## Ti4V3 (P21/m)
r2SCAN results
bulk modulus: 112 GPa